First-principles data

1. Y3Zn2Al2Ge4As in P2/m, (101) surface: r2SCAN surface energy γ 0.72 J/m^2
2. BeI12Zr6 in R-3: r2SCAN shear modulus 13 GPa, Young modulus 31 GPa
3. Ba2AuSn16 in C2/m: r2SCAN theoretical band-gap energy 0.00 eV
4. CuPt-ordered GaAs0.5P0.5: r2SCAN+rVV10 magnetization M 0.00 Bohr magnetons per atom
5. F3Sn in R-3: r2SCAN+rVV10 theoretical band-gap energy 3.60 eV
6. SbSe2Tl in R-3m: HSE06 theoretical band-gap energy 0.08 eV [experimental value: SbSe2Tl (monoclinic, P21): band gap = 0.82 eV (single crystal)]
7. Lu2N4Ta3 in P6_3/mmc: r2SCAN atomic volume 12.6 Å3/atom
8. B2Mg5O10Sn in P2/m, temperature: 300: Boltzmann equation in r2SCAN r2SCAN average phonon linewidth-to-frequency ratio at 300 K 1.3 %, off-diagonal share of the lattice thermal conductivity at 300 K from r2SCAN Boltzmann transport 4.00 %
9. Be2GeO4 in I-42d: r2SCAN, at 300 K with vibrations mean atomic volume at T = 300 K (r²SCAN, lattice vibrations included) 8.77 Å3/atom
10. CaMn6O9Sr2 in Immm: r2SCAN+U atomic volume 12.8 Å3/atom
11. Ba2BiAlSe5 in Pnma: r2SCAN magnetization M 0.00 Bohr magnetons per atom
12. CdMnO3 in Pnma: r2SCAN+U atomic volume 10.3 Å3/atom
13. langbeinite-type Cs2Mg2O12W3: r2SCAN+U bulk modulus B 44 GPa
14. anatase O2Ti in I4_1/amd: Meep, on r2SCAN with the gap of HSE06 efficiency η of a metalens zone (λ = 532 nm) 51 %
15. BeLi2O4Si in I-4, temperature: 300: Boltzmann equation in the hybrid HSE06 HSE06-BTE ⟨κ_l⟩ at 300 K 27.38 W m-1 K-1, HSE06-BTE phonon thermal conductivity at 300 K, minimised over all directions 25.80 W m-1 K-1, anisotropy factor κ_lat(max)/κ_lat(min) at T = 300 K from the BTE with the HSE06 hybrid functional 1.18, HSE06 mean relative line width of the phonon modes at 300 K from the Peierls-Boltzmann equation 0.71 %, relative coherence contribution to the lattice thermal conductivity at 300 K (BTE, HSE06) 1.12 %
16. TlBa2PbO6 in C2/m: r2SCAN+rVV10 magnetization M 0.00 Bohr magnetons per atom
17. WMoS4 in P-6m2, temperature: 300: HSE06+D3 κ_ph at 300 K along the most thermally conductive direction, from the BTE at the HSE06 level 163.27 W m-1 K-1, HSE06-BTE average κ_lat at 300 K with no isotope scattering 141.04 W m-1 K-1, four-phonon scattering fraction for heat-carrying phonons at 300 K (BTE, HSE06) 3.0 %, mean free path above which phonons carry half of the heat at 300 K (Boltzmann transport, HSE06) 277.8 nm, lattice thermal conductivity κ_a at 300 K (Boltzmann transport, HSE06 hybrid functional) 163.27 W m-1 K-1, bb component of the lattice thermal conductivity tensor at 300 K (BTE with HSE06 force constants) 163.27 W m-1 K-1
18. HfNb4O8 in Cmce: r2SCANh atomic volume 12.2 Å3/atom
19. BaCu2SiTe4 in P3_121: r2SCAN+rVV10 atomic volume 29.5 Å3/atom
20. As4PdS2Se6Tl2 in Cm: r2SCAN+rVV10 lattice contribution to the thermal conductivity at 300 K, maximized over direction (Boltzmann equation, r2SCAN functional) 0.37 W m-1 K-1
21. half-Heusler CoMnSb in F-43m: r2SCAN largest atomic magnetic moment 3.68 μ_B, magnetisation μ_0M 0.73 T, absolute spin polarisation at the Fermi level 68 %, E(lowest non-FM order) − E(FM) 25 meV per magnetic atom [experimental value: saturation moment per atom = 1.33 μB (C1b)]
22. ScW2C3 in P63/mmc: PBEsol atomic volume 10.6 Å3/atom
23. Mg4PtCu in I422: r2SCAN shear modulus 31 GPa, Young modulus 81 GPa
24. ordered Hf0.5Ti0.5O2 in P2/c: r2SCAN static dielectric constant ε_0 36.1 [experimental value: Hf0.5Ti0.5O2 (Pbcn): static permittivity = 33.3 (ceramic, quenched (high) form)]